First-principles data

We ran DFT-PBEsol on an isolated Cu adatom at an Ni-alloyed B-type step edge on Cu(111) (Ni in alternate edge sites) (remark: the added element's arrangement is assumed) and found that its energy at the lower step edge relative to the terrace is -0.781 eV.